Computed values

SrPd2GaSn (space group P4/nmm) by r2SCAN -> mean Bader charge (Sr) 1.42 e, mean Bader charge (Pd) -0.89 e, mean Bader charge (Ga) 0.21 e, mean Bader charge (Sn) 0.15 e
monoclinic ScFeP (space group P21/m) by r2SCAN -> mean Bader basin volume (Sc) 10.2 Å³, mean Bader basin volume (Fe) 13.1 Å³, mean Bader basin volume (P) 20.0 Å³
tetragonal Y2VZnN (space group P4/mmm) by r2SCAN -> interband ε2 (3 eV) 11, interband ε2 (5 eV) 7.4
Ga5P3Se2S (space group Pmm2) by r2SCAN -> electrons per atom (filled shells, Ga 4s) 1.0, band centre from the valence band top (filled shells, Ga 4s) -7.35 eV, electrons per atom (filled shells, Ga 4p) 1.8, electrons per atom (filled shells, P 3p) 3.7, band centre from the valence band top (filled shells, P 3p) -3.29 eV, electrons per atom (filled shells, Se 4p) 4.4
tetragonal Sc4MgAl3 (space group P4/mmm) by r2SCAN -> mean interband ε2 from 800 to 2500 nm 19
triclinic AuGaTe3 (space group P-1) by r2SCAN+rVV10 -> plasma frequency 0.37 eV, rms Fermi velocity 2.29 ×10⁵ m/s, resistivity times mean free path 941 ×10⁻¹⁶ Ω m², lowest plasma frequency 0.14 eV, highest plasma frequency 0.52 eV, resistivity times mean free path along best axis 518 ×10⁻¹⁶ Ω m²
trigonal CsKTcI6 (space group P312) by r2SCAN+rVV10 -> electron density of states mass 11 m_e, effective density of conduction states at 300 K 9.5e+20 per cm³, distance to the next conduction band of its spin 0.01 eV, hole mass 28 m_e, hole density of states mass 12 m_e, effective density of valence states at 300 K 1.1e+21 per cm³
orthorhombic CaH4C4O6 (space group C2221) by r2SCAN shifted to the HSE06 gap -> onset of direct absorption at 1 per μm 6.65 eV, theoretical onset above band gap 0.10 eV, onset of direct absorption at 10 per μm 6.78 eV, direct absorption at 589 nm 0.00 per μm, efficiency of an ideal solar cell 0.5 μm thick by direct absorption 0.0 %
monoclinic Cs2NpV3F12 (space group C2/m) by r2SCAN+U -> mean Bader basin volume (Cs) 37.1 Å³, mean Bader basin volume (Np) 18.9 Å³, mean Bader basin volume (V) 9.4 Å³, mean Bader basin volume (F) 15.0 Å³
tetragonal TeSe (space group I4/m) by r2SCAN+rVV10 -> reflectance (450 nm) 62 %, reflectance (550 nm) 58 %, reflectance (633 nm) 58 %, reflectance (650 nm) 58 %
monoclinic Cs3CuMn2Cl9 (space group C2/m) by r2SCAN+U+rVV10 -> volume 25.5 Å³/atom
orthorhombic Sr2AgGa3 (space group Pmm2) by r2SCAN -> net moment 0.00 μB/atom
orthorhombic Ca6Rh2Au (space group Immm) by r2SCAN -> plasma frequency 2.36 eV, rms Fermi velocity 3.47 ×10⁵ m/s, resistivity times mean free path 32.8 ×10⁻¹⁶ Ω m², lowest plasma frequency 2.12 eV, highest plasma frequency 2.53 eV, resistivity times mean free path along best axis 29.4 ×10⁻¹⁶ Ω m²
trigonal LaRhPdIn (space group P-3m1) by r2SCAN -> electrons per atom (filled shells, La 5d) 2.0, band centre from the Fermi level (filled shells, La 5d) -2.36 eV, electrons per atom (filled shells, La 4f) 0.2, band centre from the Fermi level (filled shells, La 4f) -1.90 eV, electrons per atom (filled shells, Rh 4d) 8.4, band centre from the Fermi level (filled shells, Rh 4d) -2.00 eV
monoclinic Li4GaOsO6 (space group C2) by r2SCAN -> energy of formation -1.93 eV/atom
tetragonal FeZn4 (space group I4/m) by r2SCAN -> mean Bader charge (Fe) 0.05 e, mean Bader charge (Zn) -0.01 e
rhombohedral Ni3PtAl4 (space group R3) by r2SCAN -> volume 12.7 Å³/atom
orthorhombic ordered FeTe0.25Se0.75 (space group Amm2) by r2SCAN+rVV10 -> energy of formation -0.31 eV/atom
monoclinic Sr6TeSe3S2 (space group C2/m) by r2SCAN+rVV10 -> mean electron mass 0.40 m_e
tetragonal VPd4Al (space group P4/mmm) by r2SCAN -> mean Bader charge (V) 1.10 e, mean Bader charge (Pd) -0.78 e, mean Bader charge (Al) 2.03 e
tetragonal ScZrIn2 (space group P4/mmm) by r2SCAN -> quadrupole coupling size (Zr) 21.8 MHz, highest NQR line (Zr) 6.54 MHz, field gradient Vzz (In) -14.3 ×10²¹ V/m², field gradient's asymmetry (In) 0.00, quadrupole coupling size (In) 267 MHz, highest NQR line (In) 44.5 MHz
monoclinic La4N2S3 (space group C2/m) by r2SCAN+rVV10 -> elastic constant (C11) 114 GPa, elastic constant (C12) 59.7 GPa, elastic constant (C13) 38.1 GPa, elastic constant (C22) 137 GPa, elastic constant (C23) 38.9 GPa, elastic constant (C33) 106 GPa
monoclinic La2CdRhO6 (space group P21/c) by r2SCAN -> mean electron mass 7.20 m_e
monoclinic NaZn2GaBr6 (space group C2/c) by r2SCAN+rVV10 -> volume 29.9 Å³/atom